Simulation summary

Q: What does optB88-vdW give for Lu$_{2}$HfIn$_{5}$ (Cmmm) (remark: doubtful: it includes the strain energy of another functional's geometry)?
A: The energy relative to the composition-weighted average of Lu$_{3}$In$_{5}$ and Hf$_{3}$In$_{5}$ in their Cmmm forms is 11.06 meV/atom.

Task: estimate the r2SCAN+SOC result for LuHf2In5 (Cmmm) (remark: doubtful: it includes the strain energy of another functional's geometry).
Answer: energy relative to the composition-weighted average of Lu$_{3}$In$_{5}$ and Hf$_{3}$In$_{5}$ in their Cmmm forms 65.48 meV/atom